Computed values

Task: estimate the mBJ result for monoclinic PbSn4Te5 (lead tin telluride) in C2/m (remark: doubtful).
Answer: harmonic mean of the directional hole effective masses 0.056 m_e

Task: estimate the DFT (r2SCAN) result for monoclinic BiZrSrSbO8 in Cm.
Answer: harmonic mean of the directional hole effective masses 2.658 m_e

Task: estimate the DFT-PBEsol result for rhombohedral H4MnAs3NS6 in R3 (under biaxial strain of +1.5% in the (0001) plane) (remark: doubtful).
Answer: harmonic mean of the directional hole effective masses 1.329 m_e

Q: What does DFT-PBEsol give for monoclinic Y2C3N6 in C2/m (+1% uniaxial strain parallel to [010]) (remark: doubtful)?
A: The harmonic mean of the directional hole effective masses is 1.469 m_e.

Task: estimate the WC result for tetragonal Ca2HfTiO6 (calcium hafnium titanium oxide) in I4/m (remark: doubtful).
Answer: harmonic mean of the directional hole effective masses 0.720 m_e

Task: estimate the DFT (r2SCAN) result for orthorhombic Ag3PS4 (silver thiophosphate) in Pmn21 (-2.4% uniaxial strain parallel to [010]).
Answer: harmonic mean of the directional hole effective masses 0.845 m_e, strain energy per atom 0.803 meV atom⁻¹ and uniaxial stress (tension positive) -0.504 GPa

Q: What does v2-sregTM give for cubic Ba2AsTaO6 in Fm-3m?
A: The harmonic mean of the directional hole effective masses is 0.337 m_e and the 50th-percentile optical transition energy is 6.260 eV.

Task: estimate the r²SCAN+D3(BJ) result for monoclinic Hf2TiS5Se in Cm.
Answer: harmonic mean of the directional hole effective masses 0.404 m_e